{"formula": "Tl2SnS3", "sg": "Pnma", "xc": "a fit to the RPA's screening (on r2SCAN's bands)", "screening wave vector [Å⁻¹]": 1.20}
{"formula": "KSbS2", "sg": "C2/c", "xc": "a fit to the RPA's screening (on r2SCAN's bands)", "screening wave vector [Å⁻¹]": 1.17}
{"formula": "LiLuO2", "sg": "I4_1/amd", "xc": "a fit to the RPA's screening (on r2SCAN's bands)", "screening wave vector [Å⁻¹]": 1.40}
{"formula": "Si(CN2)2", "sg": "Pn-3m", "xc": "a fit to the RPA's screening (on r2SCAN's bands)", "screening wave vector [Å⁻¹]": 1.08}
{"formula": "berlinite (AlPO4)", "xc": "a fit to the RPA's screening (on r2SCAN's bands)", "screening wave vector [Å⁻¹]": 1.38}
{"formula": "ZnAl2Se4", "sg": "Cmcm", "xc": "a fit to the RPA's screening (on r2SCAN's bands)", "screening wave vector [Å⁻¹]": 1.26}
{"formula": "Mg2Ge2O4(O2)", "sg": "C2", "xc": "a fit to the RPA's screening (on r2SCAN's bands)", "screening wave vector [Å⁻¹]": 1.32}
{"formula": "Sr2YBiO6", "sg": "Pn-3", "xc": "a fit to the RPA's screening (on r2SCAN's bands)", "screening wave vector [Å⁻¹]": 1.36}
{"formula": "ZnBeAlSi2BN6", "sg": "P1", "xc": "a fit to the RPA's screening (on r2SCAN's bands)", "screening wave vector [Å⁻¹]": 1.48}
{"formula": "BiOF", "sg": "R3", "xc": "a fit to the RPA's screening (on r2SCAN's bands)", "screening wave vector [Å⁻¹]": 1.15}
{"formula": "Y2SbS3", "sg": "P-3m1", "xc": "a fit to the RPA's screening (on r2SCAN's bands)", "screening wave vector [Å⁻¹]": 1.21}
{"formula": "ZnBeBPN4", "sg": "I-4", "xc": "a fit to the RPA's screening (on r2SCAN's bands)", "screening wave vector [Å⁻¹]": 1.53}
{"formula": "zinc-blende GaP", "xc": "a fit to the RPA's screening (on r2SCAN's bands)", "screening wave vector [Å⁻¹]": 1.24}
{"formula": "scheelite-type YAsO4", "xc": "a fit to the RPA's screening (on r2SCAN's bands)", "screening wave vector [Å⁻¹]": 1.48}
{"formula": "Ca3N2", "sg": "C2/m", "xc": "a fit to the RPA's screening (on r2SCAN's bands)", "screening wave vector [Å⁻¹]": 1.31}
{"formula": "BeAlZrBO6", "sg": "P-1", "xc": "a fit to the RPA's screening (on r2SCAN's bands)", "screening wave vector [Å⁻¹]": 1.50}